crystal & space group & case & functional & result \\
\hline
As3 In4 S1 & No. 121 & (103) slab & r2SCAN+rVV10 & surface energy 0.53 J/m2 \\
Co1 Cu3 Y4 & No. 6 & wavelength: 555, thickness: 200 & r2SCAN meta-GGA & least plasma energy over polarisations 1.88 eV; ratio of the second-greatest to the greatest of the three principal plasma energies 0.82; reflectance at 555 nm 57 %; plasmonic quality −ε1/ε2 at 555 nm 0.42; lightness L* 80.1; redness a* 0.00 \\